First-principles data

1. Sr2AlNbO6 (Fm-3m): DFT (r2SCAN) average Bader charge of Sr 1.63 e, average Bader charge of Al 2.60 e, average Bader charge of Nb 2.84 e, average Bader charge of O -1.45 e
2. Sr2TiO3F2 (P4/nmm): DFT (r2SCAN) average Bader charge of Sr 1.66 e, average Bader charge of Ti 2.27 e, average Bader charge of O -1.29 e, average Bader charge of F -0.86 e
3. SrZnIn (P63/mmc, No. 194): DFT (r2SCAN) average Bader charge of Sr 1.35 e, average Bader charge of Zn -0.56 e, average Bader charge of In -0.79 e
4. Sc2SnS (R-3m, No. 166): DFT (r2SCAN) average Bader charge of Sc 1.51 e, average Bader charge of Sn -1.32 e, average Bader charge of S -1.70 e
5. Ba2MnSbO6 (I4/mmm): r2SCAN+U average Bader charge of Ba 1.59 e, average Bader charge of Mn 1.85 e, average Bader charge of Sb 3.01 e, average Bader charge of O -1.34 e
6. TlCoSbCl6 (P312, No. 149): r2SCAN+U+rVV10 average Bader charge of Tl 0.79 e, average Bader charge of Co 1.28 e, average Bader charge of Sb 1.71 e, average Bader charge of Cl -0.63 e
7. ScRuIn (I4mm, No. 107): DFT (r2SCAN) average Bader charge of Sc 1.48 e, average Bader charge of Ru -1.30 e, average Bader charge of In -0.17 e
8. hexagonal Na3Bi (P63/mmc, No. 194): r2SCAN+rVV10 average Bader charge of Na 0.77 e, average Bader charge of Bi -2.31 e
9. GdFe4Al8 (I4/mmm, No. 139): DFT (r2SCAN) average Bader charge of Gd 1.35 e, average Bader charge of Fe -1.85 e, average Bader charge of Al 0.76 e
10. Mn5Ga3 (Cmmm, No. 65): DFT (r2SCAN) average Bader charge of Mn 0.25 e, average Bader charge of Ga -0.42 e
11. Ti8SnBi2 (C2/m, No. 12): DFT (r2SCAN) average Bader charge of Ti 0.53 e, average Bader charge of Sn -1.44 e, average Bader charge of Bi -1.40 e
12. Rh6PdPt5 (Immm): DFT (r2SCAN) average Bader charge of Rh 0.17 e, average Bader charge of Pd 0.02 e, average Bader charge of Pt -0.20 e